Simulation summary

Task: estimate the r²SCAN+rVV10 result for CsKSnSeS<sub>2</sub> (C2/m, monoclinic).
Answer: electron effective mass 0.65 electron masses

Q: What does HSE06 hybrid DFT give for Ba<sub>4</sub>OI<sub>6</sub> (P6<sub>3</sub>mc, hexagonal)?
A: The theoretical least direct gap is 5.01 eV, the theoretical band gap with spin-orbit coupling is 4.64 eV and the theoretical least direct gap with spin-orbit coupling is 4.75 eV.

Q: What does r2SCAN meta-GGA give for Ta3RuRh2 (P4/mmm)?
A: The resistivity times mean free path along worst axis is 10.5 ×10⁻¹⁶ Ω m².

Q: What does r²SCAN shifted to the HSE06 gap give for Na8CmO6 (P-1)?
A: The refractive index at long wavelengths is 1.87, the electronic permittivity is 3.49, the refractive index at 589 nm is 1.46, the birefringence at long wavelengths is 0.177, the birefringence at 589 nm is 0.372 and the onset of direct absorption at 1 per μm is 1.60 eV.